DFT results

According to r²SCAN+rVV10, Na2AgMgBr5 (Cmc21) has a calculated minimum direct band gap of 3.15 eV.
At the HSE06 level, Cs2Se3 (#36) shows a calculated minimum direct band gap of 1.72 eV and a calculated band gap with SOC of 1.63 eV.
According to HSE06, Cu2HgIn2S5 (#8) has a calculated minimum direct band gap of 0.75 eV, a calculated band gap with SOC of 0.74 eV and a calculated lowest direct energy gap with spin–orbit effects of 0.74 eV.
At the r2SCAN level, GeB2S4 (#66) shows a calculated minimum direct band gap of 2.25 eV.
According to HSE06, Li3ScBr6 (C2) has a calculated minimum direct band gap of 4.55 eV, a calculated band gap with SOC of 4.34 eV and a calculated lowest direct energy gap with spin–orbit effects of 4.50 eV.
According to HSE06, Fe2SeS3 (#6) has a calculated minimum direct band gap of 2.39 eV and a calculated band gap with SOC of 1.90 eV.
At the r2SCAN level, AgCO3 (#15) shows a calculated minimum direct band gap of 0.62 eV.
According to HSE06, LaBiO2Cl2 (#99) has a calculated minimum direct band gap of 3.85 eV, a calculated band gap with SOC of 3.14 eV and a calculated lowest direct energy gap with spin–orbit effects of 3.46 eV.
At the HSE06 level, Li6ZnBr8 (#225) shows a calculated minimum direct band gap of 4.68 eV and a calculated band gap with SOC of 4.60 eV.
At the HSE06 level, Ag2InBSe4 (#82) shows a calculated minimum direct band gap of 1.63 eV and a calculated band gap with SOC of 1.50 eV.
At the HSE06 level, Ra2La2NiW2O12 (R-3m) shows a calculated minimum direct band gap of 4.10 eV and a calculated band gap with SOC of 4.05 eV.
At the HSE06 level, TlCr(SO4)2 (#147) shows a calculated minimum direct band gap of 4.88 eV and a calculated band gap with SOC of 4.83 eV.
According to r²SCAN+rVV10, APP-II (NH4PO3) has a calculated minimum direct band gap of 6.14 eV.
According to HSE06, Cu3MnO6 (Cmmm) has a calculated minimum direct band gap of 1.09 eV.
According to r²SCAN+rVV10, BaTeCl6 (C2/m) has a calculated minimum direct band gap of 2.34 eV and a calculated band gap with SOC of 1.98 eV.
According to r²SCAN+rVV10, PaBr3 (#2) has a calculated minimum direct band gap of 0.37 eV and a calculated band gap with SOC of 0.26 eV.